crystal, symmetry, case, functional, remark, result
"AlMe2Cl adsorbed on fluorinated anatase TiO2(001), with 4.7 terminal F per nm²", -, 0.78 intact molecules per nm², r²SCAN+rVV10, the real surface's reconstruction is left out, closest bonding distance of adsorbate Cl to surface Ti 2.40 Å; closest bonding distance of adsorbate Al to surface F 1.80 Å; largest adsorption-induced change in Al-Cl bond length 0.233 Å
fcc Rh(111) / 4 atomic planes of fcc Ir(111) / fcc Rh(111) junction, -, "bottom to top, strain up to 0.8%, close-packed rows parallel, leads aligned", PBEsol + Landauer transport, the same calculation in r2SCAN missed its lab check on sharp joins of pure metals; an idealized interface; a lower structure may exist, resistance–area product (RA) 0.0754 fΩ m²; mean probability of electron backscattering at the interface 14.2 %; Landauer–Büttiker conductance per unit area 1.877 ×10¹⁵ S/m²
*CH2C(CH2)OH → *CH2C(CH)OH + *H over Ni(111), -, -, optB88-vdW//rev-vdW-DF2, the same calculation in rev-vdW-DF2 missed its lab check, forward activation barrier from the adsorbed reactant 0.57 eV
monoclinic ZrO2, P21/c, "Cl on O's site, charge -1, on the O site with 3 Zr at 2.05 to 2.16 Å, atom: O with 4 Zr at 2.06 to 2.28 Å, 4.4 Å from the defect", r²SCAN ΔSCF, "such values missed their lab check; less sure, as charge may have moved towards the hole", oxygen 1s core-electron binding energy minus its value at the same site in the defect-free lattice 0.22 eV; ΔEB(O 1s) relative to the perfect-crystal O site average 0.44 eV; final-state relaxation contribution to the O 1s BE shift from the perfect-lattice value at the same site -0.05 eV